{"compound": "GeWO4", "space_group": "Cc", "method": "r2SCAN", "shear modulus G [GPa]": 43, "elastic modulus (E) [GPa]": 107}
{"compound": "Ca9Ni8FeO18", "space_group": "C2/m, no. 12", "method": "r²SCAN+U", "shear modulus G [GPa]": 78, "elastic modulus (E) [GPa]": 199}
{"compound": "LiW3Si6", "space_group": "P4/nmm, no. 129", "method": "r²SCAN+rVV10", "shear modulus G [GPa]": 112, "elastic modulus (E) [GPa]": 268}
{"compound": "NiCr2O4", "space_group": "Imma, no. 74", "method": "r²SCAN+U", "shear modulus G [GPa]": 63, "elastic modulus (E) [GPa]": 171}
{"compound": "CdZn3In2Al2As4S4", "space_group": "P1, no. 1", "method": "LDA", "shear modulus G [GPa]": 32, "elastic modulus (E) [GPa]": 83}
{"compound": "ZnAl4", "space_group": "R-3m, no. 166", "method": "r2SCAN", "shear modulus G [GPa]": 39, "elastic modulus (E) [GPa]": 102}
{"compound": "NaInGeSe4", "space_group": "P1, no. 1", "method": "r²SCAN+rVV10", "shear modulus G [GPa]": 10, "elastic modulus (E) [GPa]": 25}
{"compound": "TiWC", "space_group": "P4/nmm, no. 129", "method": "r2SCAN", "shear modulus G [GPa]": 140, "elastic modulus (E) [GPa]": 355}
{"compound": "Ta6NiPd", "space_group": "Pm-3", "method": "r2SCAN", "shear modulus G [GPa]": 99, "elastic modulus (E) [GPa]": 259}
{"compound": "KAs", "space_group": "P2_12_12_1, no. 19", "method": "r2SCAN", "shear modulus G [GPa]": 9, "elastic modulus (E) [GPa]": 23}
{"compound": "Ti9Ta3Sn3C8As3", "space_group": "Pm, no. 6", "method": "PBEsol", "shear modulus G [GPa]": 51, "elastic modulus (E) [GPa]": 135}
{"compound": "RbLa2O2", "space_group": "I4/mmm, no. 139", "method": "r²SCAN+rVV10", "shear modulus G [GPa]": 10, "elastic modulus (E) [GPa]": 27}
{"compound": "Ga2Cr5S8", "space_group": "C2/m, no. 12", "method": "r2SCAN", "shear modulus G [GPa]": 33, "elastic modulus (E) [GPa]": 83}
{"compound": "Na3As", "space_group": "P6_3/mmc, no. 194", "method": "r²SCAN+rVV10", "shear modulus G [GPa]": 16, "elastic modulus (E) [GPa]": 40}
{"compound": "Cs11InNb4Te4S12", "space_group": "P1, no. 1", "method": "r²SCAN+rVV10", "shear modulus G [GPa]": 7, "elastic modulus (E) [GPa]": 17}
{"compound": "Ba3Y2Hf2Si16N28", "space_group": "P3m1, no. 156", "method": "r2SCAN", "shear modulus G [GPa]": 125, "elastic modulus (E) [GPa]": 309}
{"compound": "Ni3Ga3Ge2", "space_group": "R-3m, no. 166", "method": "r2SCAN", "shear modulus G [GPa]": 61, "elastic modulus (E) [GPa]": 159}
{"compound": "Al2S3", "space_group": "R-3c, no. 167", "method": "r2SCAN", "shear modulus G [GPa]": 60, "elastic modulus (E) [GPa]": 151}
{"compound": "BaSrSn", "space_group": "Pnma, no. 62", "method": "r²SCAN+rVV10", "shear modulus G [GPa]": 17, "elastic modulus (E) [GPa]": 41}
{"compound": "HfCu6Zn2Al2Si2", "space_group": "Immm, no. 71", "method": "r2SCAN", "shear modulus G [GPa]": 76, "elastic modulus (E) [GPa]": 192}
{"compound": "InAlO3", "space_group": "Pnma, no. 62", "method": "r2SCAN", "shear modulus G [GPa]": 74, "elastic modulus (E) [GPa]": 192}
{"compound": "MnP-type MoAs", "method": "r2SCAN", "shear modulus G [GPa]": 87, "elastic modulus (E) [GPa]": 224}
{"compound": "Ba2NdBiO6", "space_group": "P21/c", "method": "r2SCAN", "shear modulus G [GPa]": 52, "elastic modulus (E) [GPa]": 136}
{"compound": "BiScO4", "space_group": "P-1, no. 2", "method": "r²SCAN+rVV10", "shear modulus G [GPa]": 75, "elastic modulus (E) [GPa]": 195}
{"compound": "YBi3(AsO4)4", "space_group": "P-4, no. 81", "method": "r²SCAN+rVV10", "shear modulus G [GPa]": 55, "elastic modulus (E) [GPa]": 147}
{"compound": "MnCr3O6", "space_group": "P2_1, no. 4", "method": "r2SCAN", "shear modulus G [GPa]": 98, "elastic modulus (E) [GPa]": 257}
{"compound": "Y3ZrO6", "space_group": "R-3, no. 148", "method": "r2SCAN", "shear modulus G [GPa]": 62, "elastic modulus (E) [GPa]": 163}
{"compound": "SrY3Ge4", "space_group": "Pmmn, no. 59", "method": "r2SCAN", "shear modulus G [GPa]": 49, "elastic modulus (E) [GPa]": 117}
{"compound": "CaCuSe4O10", "space_group": "P-1, no. 2", "method": "r²SCAN+U+rVV10", "shear modulus G [GPa]": 16, "elastic modulus (E) [GPa]": 39}
{"compound": "Mo2BC", "space_group": "Cmcm", "method": "r2SCAN", "shear modulus G [GPa]": 196, "elastic modulus (E) [GPa]": 493, "experiment": "Young's modulus 460 GPa (orthorhombic)"}
{"compound": "Ba2MgSe3", "space_group": "Pnma, no. 62", "method": "r²SCAN+rVV10", "shear modulus G [GPa]": 24, "elastic modulus (E) [GPa]": 60}
{"compound": "Sn(IO3)4", "space_group": "P-1", "method": "r²SCAN+rVV10", "shear modulus G [GPa]": 20, "elastic modulus (E) [GPa]": 52}